Crystal  Symmetry  Functional  Result
lutetium chloride  Fm-3m, #225  DFT-HSE06  computed smallest valence-to-conduction band separation at the same k-point 3.92 eV
niobium dioxide bromide  Ama2, #40  a switching path (energies and Berry phases in r²SCAN+rVV10)  intrinsic coercive field 2.4 MV/cm
NaSbTe2  R-3m, #166  DD-r²SCANH with spin-orbit coupling  DD-r²SCANH E_g(min. direct) − E_g(fundamental) 0.19 eV
Sr2ScPd7P3 (strontium scandium palladium phosphide)  I-4m2, #119  DFT-r2SCAN  computed VBM–CBM gap 0.00 eV